First-principles data

[ωB97M-V//ωB97X-D3(BJ)] gaseous SnF(NH2)2, name: diamidofluorotin: N 2p share of the orbital emptied by vertical ionization = 39 %, Sn 5s share of the orbital emptied by vertical ionization = 27 %, Sn 5p share of the orbital emptied by vertical ionization = 24 %, F 2p share of the orbital emptied by vertical ionization = 5 %, share of the orbital emptied by vertical ionization that lies outside the free atoms' occupied shells = 4 %, root-mean-square radius of the orbital emptied by vertical ionization = 1.9 Å
[r2SCAN + Landauer transport] C at the Σ17 (530)[001] symmetric tilt grain boundary in bcc Mo, interstitial, 1.15 solute atoms per nm² (remark: this method missed its lab check on pure metals' clean boundaries; may not be converged): specific resistance added to the clean boundary's = -0.059 fΩ m², specific resistance = 0.802 fΩ m², mean electron reflection probability = 49.0 %, Landauer conductance per area = 0.6107 ×10¹⁵ S/m²
[binary-encounter-Bethe (BEB) theory on Hartree-Fock orbitals with an ωB97M-V threshold] gaseous AsMe, name: methylarsenic (remark: not checked against measurements): electron-impact ionization rate coefficient (Maxwellian electrons, kT = 2 eV) = 5.3e-16 m³/s, electron-impact ionization rate coefficient (Maxwellian electrons, kT = 3 eV) = 3.2e-15 m³/s, electron-impact ionization rate coefficient (Maxwellian electrons, kT = 5 eV) = 1.6e-14 m³/s, electron-impact ionization rate coefficient (Maxwellian electrons, kT = 10 eV) = 6.5e-14 m³/s
[RPBE//rev-vdW-DF2] reaction Ti(CH3CH(CH3)O)4* + H* → Ti(CH3CH(CH3)O)3* + CH3CH(CH3)OH* on Si-terminated C54-TiSi2(111) (remark: the saddle is only one stage's, and another may be higher; DFT didn't follow the whole path): activation barrier from the separately adsorbed reactants = 1.63 eV
[r2SCAN+rVV10] a rearranged form of amorphous Si3N4 with F and NH, after replacing 3.4 N per nm² by 3 F each, 1.16 nm² cell (remark: a rebuilt layer, which a real surface needn't reach; one patch of a glass that a learned potential made): highest occupied level of the slab's upper half (relative to vacuum) = -7.90 eV, lowest unoccupied level of the slab's upper half (relative to vacuum) = -2.92 eV
[scalar-relativistic r2SCAN] an isolated pair of neutral Zn and As atoms, lowest electronic state found, positive if the As end is positive: dipole moment (0.6 Å apart) = 0.13 D, dipole moment (0.7 Å apart) = 0.38 D, dipole moment (0.8 Å apart) = 0.35 D, dipole moment (0.9 Å apart) = -0.08 D, dipole moment (1 Å apart) = -0.40 D, dipole moment (1.1 Å apart) = -0.15 D
[binary-encounter-Bethe (BEB) theory on Hartree-Fock orbitals with an ωB97M-V threshold] gaseous PtMe2(cod), name: (1,5-cyclooctadiene)dimethylplatinum (remark: not checked against measurements; Hartree-Fock's electronic state may differ from DFT's): total electron-impact ionization cross section at 8 eV = 0.0363 Å², total electron-impact ionization cross section at 10 eV = 0.561 Å², total electron-impact ionization cross section at 12 eV = 1.71 Å², total electron-impact ionization cross section at 15 eV = 4.67 Å², total electron-impact ionization cross section at 20 eV = 11.2 Å², total electron-impact ionization cross section at 30 eV = 21.0 Å²
[transition-state theory on ωB97M-V//r2SCAN+rVV10] methylated amorphous SiO2 (a model of SiOCH), with 2.8 Si-CH3 and 1.4 OH per nm², reaction O-H* + Ru(chd)(CO)3 → O-Ru(CO)3(chd·H)* (Ru(chd)(CO)3 = tricarbonyl(1,3-cyclohexadiene)ruthenium) at a full inhibitor layer of butylphosphonic acid (bound by BuPO3H2 + OH* → PC4H10O3* + H2O; 0.7 per nm²), 1.45 nm² cell, gas at 10 Pa (remark: not checked against measurements; a higher saddle may lie on the way; an unconfirmed saddle; one patch of a glass that a learned potential made; the slab may have a lower form; with estimated vibrations): log10 of the rate constant of the reaction from the adsorbed state in s⁻¹ (250 °C) = -20.3
[scalar-relativistic ωB97M-V] isolated Kr⁰–I⁰ atom pair, lowest electronic state found, unrestricted calculation (remark: unlike r2SCAN's): net number of unpaired spins (0.5 Å apart) = 3
[r2SCAN+rVV10] wurtzite AlN co-doped with Be (8.33% of cation sites) and Ge (8.33% of cation sites), stress-free, Al₄₀Be₄Ge₄N₄₈ SQS supercell, one configuration, monodomain (remark: not checked against measurements): elastic constant C11 = 403 GPa, elastic constant C12 = 136 GPa, elastic constant C13 = 104 GPa, elastic constant C33 = 377 GPa, elastic constant C44 = 121 GPa
[LDA] wz-Al₀.₇₅Sc₀.₂₅N with a cation-site B concentration of 4.17%, relaxed lattice parameters and positions (zero stress), one Al₃₄Sc₁₂B₂N₄₈ SQS, no configurational averaging: longitudinal sound speed along c at open circuit = 9.10 km/s
[HSE06 on r2SCAN geometries] amorphous In-Ga-Zn oxide (In:Ga:Zn = 2:3:1), In atom (neighbours O at 2.09, 2.11, 2.12, 2.22 and 2.29 Å; nearest metal Ga at 3.13 Å; 5.04 Å from the defect) at an O vacancy holding one H (charge 0; as H on metal; the missing O was bonded to 1 In and 2 Ga; nearest metals Ga at 1.9 Å, In at 1.9 Å, Ga at 2.1 Å, Ga at 3.1 Å and Ga at 3.6 Å) (remark: a learned potential made the glass; this form is never the stable one in HSE06): net s spin on the atom (in its PAW sphere) = 0.002 electrons, net p spin on the atom (in its PAW sphere) = 0.001 electrons, net d spin on the atom (in its PAW sphere) = 0.001 electrons